First-principles data

1. InGaZnO4 (amorphous), O atom (bonded to 2 In and 1 Ga at 1.81 to 2.12 Å), defect-free, quenched sample 3: HSE06 on r2SCAN geometries (remark: such values missed their lab check; a learned potential made the glass) NQCC C_Q for ¹⁷O 5.67 MHz